Computed values

compound & space group & functional & electron density of states mass [m_e] & effective density of conduction states at 300 K [per cm³] & distance to the next conduction band [eV] & hole mass [m_e] & hole density of states mass [m_e] & effective density of valence states at 300 K [per cm³] \\
\hline
Cs2Pd3Te4 & Fmmm, #69 & r²SCAN+rVV10 & 1.3 & 3.7e+19 & 0.48 & 0.79 & 1.5 & 4.7e+19 \\
K2GaAlSe4 & I-4, #82 & r²SCAN+rVV10 & 0.30 & 4.2e+18 & 1.19 & 0.80 & 0.80 & 1.8e+19 \\
RbBaAlH6 & F-43m & r2SCAN & 0.42 & 6.9e+18 & 3.03 & 0.99 & 2.0 & 6.9e+19 \\
LiSr2InB4O10 & P21/c, #14 & r2SCAN & 0.57 & 1.1e+19 & 0.40 & 19 & 13 & 1.2e+21 \\